{"compound": "Ru at the Σ7 symmetric tilt GB with (321) boundary plane and [-111] rotation axis in fcc Ir", "system": "solute on the Ir site 0.5 Å away from the interface plane, boundary area of 0.83 nm² per solute atom", "method": "r2SCAN", "remark": "this method missed its lab check", "segregation energy from a substitutional site in bulk Ir (negative if bound) [eV]": 0.15}
{"compound": "β-gallium oxide", "system": "Al–Li defect pair (Al_Ga–Li_Ga), charge -2, on the Ga site with 6 O at 1.94 to 2.07 Å, atom: Al with 6 O at 1.80 to 2.09 Å, part of the defect", "method": "r2SCAN", "Bader charge of Al (ground state) [e]": 2.53}
{"compound": "a-InGaZnO4 at a low density of 4.75 g/cm³", "system": "O atom (bonded to 1 In, 1 Ga and 1 Zn; to 2 In, 1 Ga and 1 Zn without the defect; 2.24 Å from the defect) at an O vacancy (charge +2; the missing O was bonded to 1 In, 1 Ga and 2 Zn; nearest metals Zn at 1.9 Å, Ga at 2.2 Å, In at 2.6 Å, Zn at 2.7 Å and Zn at 3.0 Å)", "method": "HSE06 on r2SCAN geometries", "remark": "such values missed their lab check; a learned potential made the glass; includes a lasting rearrangement of the glass", "quadrupole coupling C_Q of ¹⁷O [MHz]": 5.34}
{"compound": "m-hafnium oxide", "system": "Lu–Sn defect pair (Lu_Hf–Sn_Hf), lowest-energy structure taken separately for each charge", "method": "HSEsol", "remark": "the supercell may bias an open shell's anisotropy; not checked against measurements", "slope of the formation energy with tensile biaxial strain in the (001) plane (charge 0) [meV/%]": -61, "slope of the formation energy with tensile strain under uniaxial stress along [100] (charge 0) [meV/%]": -12}